When PdNiCo$_{4}$Fe$_{6}$ in I4/mmm is calculated with PBE, the density of states within about 0.4 eV of the Fermi level is 0.846 states/eV per atom, the spin polarisation near the Fermi level is -59.75 %, the largest spin moment on one atom is 2.817 μB and the energy of mixing from Fe3Co2Ni and Fe3Co2Pd in the P4/mmm structure is 9.312 meV/atom.
When a Sn dopant on a Sb site in Mn$_{2}$Na$_{2}$AsSb in P4mm (substitution level 1/4) is calculated with LDA (remark: not the ground state), the density of states within about 0.4 eV of the Fermi level is 0.685 states/eV per atom, the spin polarisation near the Fermi level is -8.60 %, the net spin moment of the cell is 18.68 μB and the largest spin moment on one atom is 2.628 μB.
We ran AM05 on NbTiB$_{2}$ in Amm2 and found that its density of states within about 0.4 eV of the Fermi level is 0.421 states/eV per atom.
When a neutral Ti vacancy in TiNbS$_{4}$ in P$\bar{6}$m2 (24-atom supercell) is calculated with GFN1-xTB (tight binding) (remark: doubtful: it relaxed to a cell whose proportions differ from the given one's by over 8%), the density of states within about 0.4 eV of the Fermi level is 0.882 states/eV per atom.
We ran PBEsol on a (10$\bar{1}$0) slab of WN (tungsten mononitride) in P6$_{3}$mc (d$_{slab}$ = 7.6 Å) and found that its density of states within about 0.4 eV of the Fermi level is 0.597 states/eV per atom.
We ran r2SCAN on Ge substituting for Si (site 2 of 2) in NbTaTi2Si4 in Pmmm (1 in 16) and found that its density of states within about 0.4 eV of the Fermi level is 0.453 states/eV per atom.
We ran LAK on V$_{2}$TiH$_{4}$ in I4$_{1}$/a and found that its density of states within about 0.4 eV of the Fermi level is 0.468 states/eV per atom.
We ran r2SCAN on SrCu2Sb2 in Cmme and found that its density of states within about 0.4 eV of the Fermi level is 0.275 states/eV per atom.
We ran LDA (VWN) on ordered TiSi$_{0.75}$Ge$_{0.25}$ in Fmmm and found that its density of states within about 0.4 eV of the Fermi level is 0.645 states/eV per atom.
When As substituting for Se in 1T-TiSe2 in P-3m1 (25% As) is calculated with vdW-DF-C09, the density of states within about 0.4 eV of the Fermi level is 0.453 states/eV per atom.
We ran r2SCAN on a neutral Cu vacancy in CuIrMo$_{6}$ in P4/mmm (32-atom supercell) and found that its density of states within about 0.4 eV of the Fermi level is 0.834 states/eV per atom.
We ran r2SCAN on Bi$_{4}$Pt$_{3}$La$_{3}$ in I$\bar{4}$3d and found that its density of states within about 0.4 eV of the Fermi level is 0.752 states/eV per atom.
When a B dopant on a N site (site 2 of 4) in V$_{2}$Nb$_{3}$CN$_{4}$ in Amm2 (dopant: B, 25%) is calculated with LDA, the density of states within about 0.4 eV of the Fermi level is 0.557 states/eV per atom.
We ran PBEsol on a Pt dopant on a Cu site in θ-CuAl$_{2}$ (dopant: Pt, 25%) and found that its density of states within about 0.4 eV of the Fermi level is 0.337 states/eV per atom.
We ran PBEsol on NaTl-type ZnLi in Fd$\bar{3}$m and found that its density of states within about 0.4 eV of the Fermi level is 0.315 states/eV per atom.
When a Cu dopant on a Mg site in SnMgAs$_{2}$ in R3m (substitution level 1/7) is calculated with PBEsol, the density of states within about 0.4 eV of the Fermi level is 0.209 states/eV per atom.
We ran LDA on an In dopant on a Sn site (10-fold site) in ordered Zr$_{0.5}$Ti$_{0.5}$Sn in Pmn2$_{1}$ (substitution level 1/16) and found that its density of states within about 0.4 eV of the Fermi level is 0.556 states/eV per atom.
We ran PBEsol on ZrTi3N4 in Cmmm and found that its density of states within about 0.4 eV of the Fermi level is 0.408 states/eV per atom.
When NbSrO$_{3}$ in R$\bar{3}$m is calculated with LDA, the density of states within about 0.4 eV of the Fermi level is 0.231 states/eV per atom.
We ran LDA on MoVS4 in P-6m2 and found that its density of states within about 0.4 eV of the Fermi level is 0.401 states/eV per atom, its largest spin moment on one atom is 0.003 μB and its spin polarisation near the Fermi level is -0.98 %.
When a S dopant on a C site (site 1 of 3) in Ta$_{5}$ZrC$_{6}$ in P$\bar{3}$m1 (substitution level 1/24) is calculated with r2SCAN, the density of states within about 0.4 eV of the Fermi level is 0.272 states/eV per atom.
We ran optB86b-vdW on Cr$_{3}$Nb$_{2}$TaN$_{6}$ in P31m and found that its density of states within about 0.4 eV of the Fermi level is 0.591 states/eV per atom, its spin polarisation near the Fermi level is 1.41 % and its largest spin moment on one atom is 1.734 μB.
When neutral antisite Ta on the As sublattice in TaSiAs in P4/nmm (24-atom supercell) is calculated with PBE, the density of states within about 0.4 eV of the Fermi level is 0.318 states/eV per atom.
When neutral H at an interstitial site in AlZnIr$_{4}$B$_{4}$ in C2/m (30-atom supercell) is calculated with r2SCAN, the density of states within about 0.4 eV of the Fermi level is 0.193 states/eV per atom.